Nb2CS2 [R-3m, no. 166], atomically thin sheet, 1L nanosheet; GGA-PBE; calculated energy band gap: 0.00 eV; vs experiment: bulk Nb2CS2 (MXene): band gap 0 eV (a metal, no gap)
WC-type tantalum(IV) carbide, (11-20) surface, 9.1 Å thick film; GGA-PBEsol; avg. NN distance r_NN: 2.158 angstrom; distance between the top and bottom atomic planes of the slab: 7.325 angstrom; minimum distance between any two atoms: 2.031 angstrom
PbSnSb2 [R3m]; DFT-LDA; N(E) within ~0.2 eV of E_F: 0.530 states/eV per atom
bct elemental tin [I4/mmm, no. 139], (001) surface, 10.5 Å thick film; PBE+SOC; electron work function: 3.85 eV; vs experiment: Sn (A5, I41/amd): work function 4.31 eV (photoelectric)